First-principles data

We ran DFT-HSE06 on Ba3SrRh2H10 [Pmm2] and found that its avg. distance from Ba to its 10 NNs is 2.836 Å.
We ran DFT-PBEsol on Ba2WO3F4 [Cc] and found that its avg. distance from Ba to its 10 NNs is 2.798 Å.